[PBEsol on rescaled r2SCAN geometries] TaN (space group #187), decohesion at a (10-10) layer of interstitial carbon atoms, WC-type structure, 2.95 C per nm² or 1 per 4 primitive cells of the plane, neutral cell, cut between atomic planes 1.70 Å apart, with N outermost on one side and Ta on the other (remark: not checked against measurements; may be of another magnetic state; the clean faces are a reconstruction, which may need heat to form): change in relaxed work of separation per C atom (bulk-to-surface segregation energy, negative if embrittling) = -2.33 eV, relative change in relaxed W_sep vs. the pure crystal = -26.5 %, relaxed W_sep (total for the two surfaces) = 3.09 J/m^2